DFT results

Crystal	Symmetry	Case	Theory	Mean distance from the Cu site to its 10 nearest neighbours [Å]
Y2CuGa3	Cm	-	DFT (PBEsol)	2.867
NbCu3	P4/nmm	on the lattice of NbAu3	r2SCAN meta-GGA	2.857